Simulation summary

r2SCAN molecular dynamics predicts that the O recoil in InGaZnO4 (layered Ga/Zn-ordered structure (b < a < c), PKA bonded to 2 Ga and 2 Zn, 182-atom supercell at 0 K, recoil along [1 -0.3 -0.75], 42° from aiming at a bonded neighbour, passing 0.3 Å from the O atom 2.6 Å ahead, one trajectory after a 24.8 eV recoil) has a distance between the initial and final positions of the primary knock-on atom (PKA) of 0.1 angstrom.